Calculated properties

[r2SCAN] Zn4Al5 in I4/mmm: absorptive part of the interband relative permittivity at 3 eV = 9.4, absorptive part of the interband relative permittivity at 5 eV = 1.4
[r2SCAN] ZnAgZr2 in No. 123: absorptive part of the interband relative permittivity at 3 eV = 10, absorptive part of the interband relative permittivity at 5 eV = 7.2
[r2SCAN] Zn5AuNi4 in No. 123: absorptive part of the interband relative permittivity at 0.5 eV = 44, absorptive part of the interband relative permittivity at 0.75 eV = 26, absorptive part of the interband relative permittivity at 1 eV = 21, absorptive part of the interband relative permittivity at 1.25 eV = 20, absorptive part of the interband relative permittivity at 1.5 eV = 19, absorptive part of the interband relative permittivity at 2 eV = 12
[r2SCAN] Zn4Pt2Mg3 in No. 164: absorptive part of the interband relative permittivity at 3 eV = 12, absorptive part of the interband relative permittivity at 5 eV = 5.3
[r2SCAN] Rh6LaSiSb3 in No. 187: absorptive part of the interband relative permittivity at 3 eV = 13, absorptive part of the interband relative permittivity at 5 eV = 9.0
[r2SCAN] Pt7La3B2 in No. 166: absorptive part of the interband relative permittivity at 0.5 eV = 54, absorptive part of the interband relative permittivity at 0.75 eV = 41, absorptive part of the interband relative permittivity at 1 eV = 32, absorptive part of the interband relative permittivity at 1.25 eV = 27, absorptive part of the interband relative permittivity at 1.5 eV = 26, absorptive part of the interband relative permittivity at 2 eV = 21
[r2SCAN] Ag3Au12In in P-6m2: absorptive part of the interband relative permittivity at 0.5 eV = 75, absorptive part of the interband relative permittivity at 0.75 eV = 45, absorptive part of the interband relative permittivity at 1 eV = 24, absorptive part of the interband relative permittivity at 1.25 eV = 17, absorptive part of the interband relative permittivity at 1.5 eV = 8.8, absorptive part of the interband relative permittivity at 2 eV = 4.7
[r2SCAN] Ni5Ce in No. 191: absorptive part of the interband relative permittivity at 3 eV = 14, absorptive part of the interband relative permittivity at 5 eV = 6.8